DFT results

1. niobium pentoxide in Pmmn, (010) facet, t_film = 12.9 Å: GGA-PBE (remark: doubtful: it includes the strain energy of another functional's geometry) surface energy 0.5 J/m2
2. MgPbSSe in R3m: revPBE calculated band gap 0.9 eV
3. MgZnO2 in P4/mmm, neutral F interstitial, 32-atom cell: GGA-PBEsol largest shift of a host atom 0.932 Å
4. MgO in F-43m: r2SCAN meta-GGA bulk modulus 126 GPa; vs experiment: MgO (periclase, Fm-3m): bulk modulus = 160 GPa (isothermal)
5. NbMo2 in P-3m1, (10-10) surface, 10.5 Å film: AM05 (remark: doubtful: the cells may differ in a second way, such as a distortion that only some of them made, so their differences needn't come from the stated change) surface energy 2.7 J/m2
6. InGa2AlO6 in R3, neutral indium antisite on the aluminum site, 40-atom cell, μ_i = μ_i(pure element): MACE-MPA-0 (machine-learned potential) formation energy 4.2 eV
7. Zr4CAs4 in I4/mmm, (100) facet, t_film = 7.0 Å: GGA-PBE work function 4.2 eV
8. tetragonal LaC2 in I4/mmm, (110) surface, 11.2 Å film: PET-OMat-S (machine-learned potential) surface energy 0.5 J/m2
9. PbGeO4 in Cmmm, (010) surface, 3.4 Å film: revPBE+D3(BJ) (remark: doubtful: it includes the strain energy of another functional's geometry) surface energy 1.4 J/m2
10. LaYAlGaO6 in R3, neutral gallium antisite on the lanthanum site, 40-atom host supercell: GGA-PBE calculated widest gap near the Fermi level 3.192 eV, calculated gap between filled and empty levels 3.192 eV
11. TiNb2MoN4 in P-6m2, (11-20) facet, t_film = 7.3 Å: GGA-PBEsol work function 3.5 eV
12. Ge5Si3 in P3m1, neutral germanium vacancy (site 3 of 5), in the germanium-rich limit, using a cell of 32 atoms: GGA-PBE (remark: doubtful: it includes the strain energy of another functional's geometry) formation energy 1.8 eV